| compound | system | method | remark | result |
|---|---|---|---|---|
| amorphous phase of In-Ga-Zn-O with 2:1:2 cation stoichiometry | O atom (bonded to 1 In, 1 Ga and 1 Zn; 2.26 Å from the defect) at an O vacancy (charge +2; the missing O was bonded to 2 In, 1 Ga and 1 Zn; nearest metals Ga at 2.1 Å, Zn at 2.4 Å, In at 2.4 Å, In at 2.7 Å and Ga at 3.0 Å) | LAK on r²SCAN geometries | such values missed their lab check; a learned potential made the glass; includes a lasting rearrangement of the glass | quadrupole coupling C_Q of ¹⁷O 5.09 MHz |
| Ga-Zn-O in the amorphous phase (Ga:Zn at. ratio 5:1) | O atom (bonded to 3 Ga; 3.89 Å from the defect) at interstitial H (charge -1; as a hydroxyl; nearest metals Zn at 2.5 Å, Ga at 2.5 Å, Ga at 2.5 Å, Ga at 2.6 Å and Ga at 2.8 Å) | DFT (r2SCAN) | such values missed their lab check; a learned potential made the glass; metals trap two of the electrons; includes a lasting rearrangement of the glass | quadrupole coupling C_Q of ¹⁷O 5.93 MHz; field-gradient asymmetry η 0.31 |
| the aqueous cleavage of the Si-O bond of SiF-O at a corner of the prism Si6O9, on the edge between its two triangles, whose other corners bear H (a cluster model of SiO2) by H3PO4 | 3 further explicit waters, etchant at 1 mol/L, associative path | LC-ωPBE-D3(BJ)/SMD//B3LYP-D4 | this method missed its lab check | Gibbs energy of the product complex relative to the separated reactants (25 °C) 26.3 kJ/mol |
| coherent, periodic multilayer of rock-salt-type MgO and CaO with layers parallel to (111) | (m, n) = (2, 2) cation layers, stress σ = 0, space group R-3m | DFT (PBEsol) | not checked against measurements | lowest zone-center optical phonon (32-atom cell, no LO-TO splitting) 147 cm-1; highest zone-center optical phonon (32-atom cell, no LO-TO splitting) 593 cm-1 |
| Al/Ru-terminated RuAl(110): Al(Me-amd)(C2H5)2* -> Al(C2H5)2* + Me-amd* | Me-amd: N,N'-dimethylacetamidinate | harmonic transition-state theory on RPBE//rev-vdW-DF2 | the reactant is unbound in this method, so this means little | log10 of the forward rate constant in s⁻¹ (200 °C) 12.0; log10 of the forward rate constant in s⁻¹ (300 °C) 12.2; log10 of the forward rate constant in s⁻¹ (400 °C) 12.3 |
| tetragonal strontium titanium oxide | osmium atom occupying a titanium lattice site, charge 0, spin 1, about C1 symmetry, nucleus: O with 1 Ti at 1.89 Å, 1 Os at 2.00 Å and 3 Sr at 2.74 to 2.80 Å, 2.0 Å from the atom with the most spin | r²SCAN on HSE06 geometries | some of the distortion may be the host's own | quadrupole coupling eQVzz/h of ¹⁷O -3.44 MHz; net spin on the atom (in its Voronoi cell) 0.048 electrons |
| Mg diffusion along the Σ3 (111)[1-10] symmetric tilt grain boundary in fcc Al | - | DFT (PBEsol) | the same calculation in r2SCAN missed its lab check | migration barrier of the pair of substitutional Mg and a vacancy on Al sites (along [1-10]) 0.58 eV; migration barrier of the pair of substitutional Mg and a vacancy on Al sites (along [11-2]) 0.58 eV |
| the aqueous cleavage of the Ti-N bond of Ti(OOH)(OH)2-NHTi(OH)3 (a cluster model of titanium nitride in peroxide) by H2O2 (keeping its O-O bond) | 3 further explicit waters, etchant at 1 mol/L, a path on which the metal first binds the new group | PBE0-D3(BJ)/SMD//B3LYP-D4 | this method missed its lab check; in ωB97M-V/SMD it lies below a neighboring minimum, so is no barrier from that side; includes the metal's uptake of water; the metal may hold too few waters; forms with a further bridge, which can be much lower, were left out | Gibbs energy of the second transition state relative to the separated reactants (H transfer, 25 °C) 5.4 kJ/mol |
| regular Ge-Ge bond with added F near the interface of nitrided GeO2 on Ge(001) | depth in Ge = 1.1 Å, relative to interface 2 | hybrid DFT (HSE06) | one site in one model | net spin moment (charge state +1) 0.00 μB; length of the F atom's shortest bond, to Ge (charge state +1) 1.942 Å; intrinsic atomic orbital (IAO) charge of the F atom (charge state +1) -0.53 e |
| organosilicate glass (SiCOH) with CH3/Si = 1/3 (Si30C10O55H30 model) | reaction Si-CH3 + HBr → Si-Br + CH4 of one molecule with one Si-CH3 bond, scission of a representative 1.83 Å bond, with 3 O and 1 C around the attacked silicon and 3 H and 1 Si around the leaving carbon, whose other bonds lie 110°, 111° and 111° from it | r²SCAN on r²SCAN+rVV10 geometries | the same calculation in r2SCAN+rVV10 missed its lab check on reaction energies; the glass is a bond-switching model | reaction energy (from the free gas and the empty glass, with the by-product removed to the gas, negative if favourable) -0.91 eV |
| reaction PH* → H* + P* on Al/Cu-terminated η2-CuAl(001) (axes b < c < a) | - | harmonic transition-state theory on RPBE//rev-vdW-DF2 | - | log10 of the forward rate constant in s⁻¹ (200 °C) 7.4; log10 of the forward rate constant in s⁻¹ (300 °C) 8.4; log10 of the forward rate constant in s⁻¹ (400 °C) 9.1; log10 of the backward rate constant in s⁻¹ (300 °C, per site at unit coverages) 4.4 |
| ligand redistribution WH(CH3)5(g) + SiH4(g) → WH2(CH3)4(g) + SiH3CH3(g) | - | PW6B95-D3(BJ)//ωB97X-D3(BJ) | not checked against measurements | activation enthalpy at 298 K (from separated reactants, singlet path) 23.3 kJ/mol |